At the rev-vdW-DF2 level, the band of the symmetric Mo-Si stretch of SiH bonded to four Mo (one mode per cell) at the reacting site before the step SiH2* → SiH* + H* (earlier: SiH4 dissociates at its bond to H, then the fragment gives H to the face) on bare Mo(110) (1.1 nm² cell) (remark: such values missed their lab check in r2SCAN+rVV10) shows a vibrational frequency in the harmonic approximation of 367 cm^-1.
At the HSE06//r²SCAN+rVV10 level, initially bare anatase TiO2(001), after adsorbing 5.5 HF per nm² (1.28 nm² cell) (remark: a rebuilt layer, which a real surface needn't reach; the starting surface has a lower form) shows a valence band maximum of the slab's upper half relative to vacuum of -8.15 eV and a lowest unoccupied state in the upper half of the slab, referenced to the vacuum level of -4.33 eV.
At the HISS level, an O vacancy with 2 F atoms added near the interface between orthorhombic Hf0.5Zr0.5O2(100) and amorphous SiO2 (distance from interface 1 into the amorphous SiO2: 5.7 Å) (remark: one site in one model; includes a wider rearrangement of the stack; not checked against measurements) shows a binding energy (positive if bound) relative to 2 free F atoms (Fermi level at the VBM of orthorhombic Hf0.5Zr0.5O2) of 4.01 eV and a binding energy (positive if bound) relative to 2 free F atoms (Fermi level at mid-gap of orthorhombic Hf0.5Zr0.5O2) of 10.46 eV.
At the HSE06 on r²SCAN geometries level, a Zn atom (bonded to 5 O; to 4 O without the defect; 3.31 Å from the defect) at interstitial H (charge +1; as a hydroxyl; nearest metals Zn at 2.4 Å, Zn at 2.4 Å, Zn at 2.5 Å, Zn at 2.6 Å and In at 2.6 Å) in amorphous In-Zn-O with In:Zn = 1:2 (remark: such values missed their lab check; a learned potential made the glass) shows a nuclear quadrupole coupling constant C_Q of ⁶⁷Zn of -22.1 MHz.
At the harmonic transition-state theory on rev-vdW-DF2 level, the reaction Al(CH3)2* + CuCl* → Al(CH3)2Cl* + Cu* on Al/Cu-terminated θ-CuAl2(101) (remark: this method missed its lab check on barriers; the saddle is only one stage's, and another may be higher; DFT didn't follow the whole path) shows a 200 °C forward rate constant per site at unit coverages, log10(k/s⁻¹) of 12.0, a 300 °C forward rate constant per site at unit coverages, log10(k/s⁻¹) of 11.9, a 400 °C forward rate constant per site at unit coverages, log10(k/s⁻¹) of 11.8 and a lg(k_rev/s⁻¹) at 300 °C, site-normalised, unit coverages of 10.4.
At the HISS level, carbon replacing silicon in β-trisilicon tetranitride [P6_3/m] (net magnetization 0 μB (q = 0), 1 μB (q = -1)) (remark: one charge is never the lowest (negative U)) shows an offset ΔQ of the potential energy curve minima for charge states 0 and -1 of 3.36 amu^½ Å and a largest shift in atomic position between the relaxed 0 and -1 charge states of 0.49 Å.
According to rev-vdW-DF2, the reaction Co(Me-amd)2* → Co(CH3NC(CH2)NCH3)(Me-amd)* + H* on Si-terminated CoSi2(111) precovered with 6.1 Co per nm² (1.49 nm² cell, Me-amd: N,N'-dimethylacetamidinate) (remark: this method missed its lab check on clean surfaces' barriers; the program warned about an electronic state) has an activation energy from the adsorbed reactant of 0.63 eV and an energy of the activated complex relative to the reactant in the gas phase of -3.53 eV.
According to RPBE//rev-vdW-DF2, MoH2Cp2 adsorbed on Si-terminated tetragonal MoSi2(112) precovered with 4.8 I per nm² (slab cell with a surface area of 1.65 nm²) (remark: the same calculation in rev-vdW-DF2 missed its lab check on clean surfaces; the surface itself rearranges; the layer rearranges into a higher form than its reference, and a lower one may exist; an adsorbed state may be short-lived) has an adsorption energy relative to that on the clean surface (positive = destabilized) of 1.94 eV.
At the r²SCAN+rVV10 level, an isolated Ni adatom on Cu(110) under 1.5% biaxial tensile strain shows a d_min(adatom–Cu) at the saddle point of the lowest-energy hopping path of 2.29 Å, a height h at the TS of the most favorable hop, above the top atom of the clean surface of 1.04 Å, a Bader charge at the transition state for the most favourable hop of 0.05 e and an absolute Hirshfeld spin moment of the adatom at the saddle point of the easiest hop of 0.97 μB.
According to r²SCAN+rVV10, a gain peak (mostly the symmetric B-H stretch of BH2 bonded to two Si) in the infrared difference spectrum (after less before, reacting groups only, field normal to the surface, 20 cm-1 line width) of the step B2H6(g) → BH3* + BH3(g) (at the two atoms of one dimer (bare Si and bare Si)) on otherwise hydrogen-passivated Si0.25Ge0.75(001)-2×1 surface (2.5 nm² per periodic cell) (remark: the product may have lower forms) has a vibrational frequency in the harmonic approximation of 2510 cm^-1.
At the r²SCAN+rVV10//rev-vdW-DF2 level, WO(C6H6)/W(110) (remark: the same calculation in rev-vdW-DF2 missed its lab check; an adsorbate's ring lies on the surface, and has nearly left its metal) shows an E_f (vs. W(s), CH4(g), H2O(g), H2(g)) of 3.77 eV.
According to HISS, hydrogen-occupied oxygen vacancy (one H) in a-In-Sn-Zn-O, metal atomic ratio In:Sn:Zn = 3:1:2 (remark: a learned potential made the glass; not checked against measurements; only 6 of 12 sites gave a value; in r2SCAN it would probably ionise first at some sites) has a standard deviation among sites of the lowest barrier to a single H jump between cations, q = +1 of 0.60 eV.
At the RPBE level, platinum at the Σ7 (21-30)[0001] symmetric tilt grain boundary in hcp ruthenium (one solute per 0.61 nm² of boundary area) (remark: only its sign in r2SCAN was checked against measurements; the host has moments that may be an artifact) shows a Δ(2γ_int) per solute atom in the Rice-Wang model, solute at its most stable site on either fracture surface (negative = embrittling) of -0.51 eV.
According to DFT-PBEsol, the band of the Hf-O stretch of O bonded to Hf and In (mixed with the bend of OH bonded to Si; one mode per cell) at the reacting site after the step In-O-H* + HfCl4 → In-O-HfCl3* + HCl (earlier: InMe3 binds at O-H and loses Me as CH4, then H2O replaces the grafted group's Me with OH, releasing CH4 (twice)) on Q³ α-cristobalite SiO2(101) surface (4.9 SiOH nm⁻²) (1.6 nm² per periodic cell) (remark: another conformer than in r2SCAN+rVV10; the product may have lower forms) has an average bond length for the stretching mode of 1.867 Å.
At the r²SCAN+rVV10 level, the band of the symmetric Si-Cl stretch of Cl bonded to Si (mixed with the skeletal bend at Si bonded to two Cl, O and Si; the 3rd highest in wavenumber of 3 such; one mode per cell) at the reacting site before the step O-Si(SiCl3)Cl2* + H2O → O-Si(SiCl3)Cl(OH)* + HCl (earlier: Si2Cl6 binds at O-H and loses Cl as HCl; SiCl3 = trichlorosilyl) on amorphous InGaZnO4 with a surface OH density of 6.9 nm⁻² (1.2 nm² per periodic cell) (remark: one small patch, and a learned potential made the glass) shows an average bond length for the stretching mode of 2.054 Å, a Cartesian interatomic force constant along the bond of 14.1 eV/Å² and a band composition (share of the assigned motion) of 39 %.
At the HSE06 on r²SCAN geometries level, an O atom (bonded to 3 In and 1 Zn; 2.54 Å from the defect) at interstitial H (charge -1; as a hydroxyl; nearest metals In at 2.4 Å, Zn at 2.4 Å, In at 2.5 Å, Ga at 2.6 Å and In at 3.1 Å) in a-In–Ga–Zn–O with cation ratio In:Ga:Zn = 3:2:1 (remark: such values missed their lab check; a learned potential made the glass; metals trap two of the electrons, and in HSE06 such forms are almost never as stable as charge +1) shows a NQCC C_Q for ¹⁷O of 1.95 MHz.
At the r²SCAN+rVV10 level, wurtzite Al0.67Sc0.33N with Zn on 2.08% of the cation sites and O on 2.08% of the anion sites (0 GPa, Al31Sc16ZnN47O quasirandom supercell, single configuration) shows an average Bader charge of Al of 2.50 e.
At the DFT (r2SCAN) level, indium diffusion by exchange with a vacancy in tungsten monocarbide [P-6m2] (substituting for C, as a complex with a vacant C site) shows a Bader atomic charge of indium in the transition-state configuration of 0.10 e, a magnetic moment of In at the transition state of 0 μB, a defect relaxation volume in the saddle-point configuration of 18.6 Å3, a shortest In–C separation in the transition-state geometry of 2.09 Å and a shortest In–W separation in the transition-state geometry of 2.36 Å.
At the HSE06 on r²SCAN geometries level, a Ga atom (bonded to 4 O; 3.92 Å from the defect) at an O vacancy with one H 2.9 Å away (charge -1; as H on metal; the missing O was bonded to 4 Ga; the metals nearest to the vacant site are Ga at 1.4 Å, Ga at 1.5 Å, Ga at 2.4 Å, Ga at 3.5 Å and Ga at 3.8 Å) in amorphous In-Ga-O with In:Ga = 1:5 (remark: such values missed their lab check; a learned potential made the glass; metals trap two of the electrons, and in HSE06 such forms are almost never as stable as charge +1) shows a quadrupole interaction constant C_Q of the ⁷¹Ga nucleus of 23.5 MHz.
At the RPBE at r²SCAN's lattice level, nitrogen replacing oxygen in cubic scandium sesquioxide [Ia-3] (charge -1, C1 symmetry, local vibrational mode: the only one) (remark: its lab check passed, but had no case like this; may lie within the host's longitudinal optical band) shows a vibrational frequency in the harmonic approximation of 730 cm^-1.
According to a mean-field microkinetic model on optB88-vdW//rev-vdW-DF2 (worse than guessing on published processes), thermal ALD of Ti5Si3 on Si/Ti-terminated Ti5Si3(0001) from TiF4, then SiH3Cl (doses: 10 Pa for 2 s then 100 Pa for 10 s, with 5 s purges) (remark: this model missed its lab check; some by-products' volatility is assumed; no growth of Ti5Si3, with solid TiF3 favoured; that may be false, as this functional puts deposition too far uphill) has a net number of Si atoms deposited per unit area per cycle at 100 °C of 0.00 atoms/nm² and a net number of Ti atoms deposited per unit area per cycle at 100 °C of 0.00 atoms/nm².
According to optB86b-vdW, a 6-layer stack of BN in Ab Bc Ca Ab Ca Ab stacking (stacking sequence read from the bottom up, capital letters denote anions) (remark: not checked against measurements; this method probably binds layers somewhat too strongly) has a layer-layer binding energy per vdW interface of 25.66 meV Å⁻².
At the RPBE//rev-vdW-DF2 level, the elementary step SiCl2OCH3* → SiClOCH3* + Cl* on the Si-terminated (210) surface of HfSi (cell with b < c < a) shows an activation energy from the adsorbed reactant of 0.04 eV.
At the DD-RSH-CAM level, interstitial Li in zinc-blende ZnS [F-43m] (remark: a lower state may be missing; this method missed its lab check) shows a most positive thermodynamically stable charge state of 1 e and a lowest thermodynamically stable charge state of 0.00 e.
According to ωB97X-D3(BJ), gaseous Cu(nacnac)(SMe2) (name: (dimethyl sulfide)(N,N'-dimethyl-2,4-pentanediiminato)copper) has a Cu–N distance (center to ligand) of 1.952 Å, a copper–sulfur distance of 2.195 Å, a N–Cu–N valence angle of 102 °, a minimum N-Cu-S angle of 126 ° and a largest nitrogen–copper–sulfur bond angle of 131 °.
According to HSE06//r²SCAN+rVV10, the removal of one surface atom as CO(g) on diamond(100)-(2×1), with one H on each dimer atom, after adsorbing 7.9 O per nm² (1.01 nm² slab cell) (remark: not checked against measurements; an upper bound) has a removal energy at the easiest site found, with any ligands taken from the surface of 4.46 eV.
At the DFT (r2SCAN) level, zirconium replacing niobium in columbium carbide [Fm-3m] shows a net Bader charge of zirconium of 1.97 e, a local magnetic moment on Zr of 0 μB, a defect relaxation volume of 3.1 Å3 and a shortest Zr-C interatomic distance of 2.27 Å.
According to r²SCAN + Kubo-Greenwood on PBEsol geometries, a random distribution of Ta on the Ir sublattice of iridium [Fm-3m] (defect-to-lattice-site ratio 2.9:100, frozen ions, orientationally averaged) (remark: spin-orbit coupling, which is left out, would probably raise it) has a residual electrical resistivity of 8.2 uOhm cm and a specific residual resistivity of the defects ρ0/c of 2.8 μΩ cm per % of sites.
According to HISS, As-vacancy defect near the interface between Al2O3 and In0.5Ga0.5As(110) (distance into In0.5Ga0.5As from interface 1 of 5.0 Å, interface 1 being the upper (110) face of In0.5Ga0.5As against Al2O3, neighbours 2 Ga + 2 In) (remark: one site in one model; includes a wider rearrangement of the stack; the same calculation in HSE06 missed its lab check) has an E(+1/-1) − EV, with EV of In0.5Ga0.5As of 0.79 eV.
According to r²SCAN with semicore states, an In atom (bonded to 6 O at 2.07 to 2.43 Å) in amorphous In-Ga-O with In:Ga = 3:1 (quenched sample no. 5, free of defects) (remark: such values missed their lab check, which had only other elements; a learned potential made the glass) has a ¹¹⁵In quadrupolar coupling constant C_Q of 374 MHz.
According to PBEsol on r²SCAN geometries, W impurity in Ni2Al3 [P-3m1] (chemical-potential range limited by precipitation of the pure elements or by vacancies forming spontaneously, without other compounds as competing phases) (remark: the same calculation in r2SCAN missed its lab check) has an equilibrium Ea for Al-vacancy-assisted diffusion from the ground-state site, Ni-rich of 2.97 eV and a Q (V_Al mechanism, equilibrium, Al-rich, from the most stable site) of 4.26 eV.
At the DFT (r2SCAN) level, amorphous MgAl2O4 with one added Ni atom (q = +2, average of the lowest-energy sites of the cells) (remark: a learned potential made the glass) shows a Ni Bader charge of 1.24 e and a total magnetization of 2 μB.